Computed values

Within derived from HSE06, and from a hydrogen-like model (on r2SCAN+rVV10's band mass), and from the study of a defect (r2SCAN+rVV10, against HSE06's band edges), a La atom occupying a Ra lattice site (LaRa) in Ra3SiO (space group Pnma) is found to have a formation energy of the ionised lanthanum dopant for a Fermi level at the conduction band edge of 0.86 eV.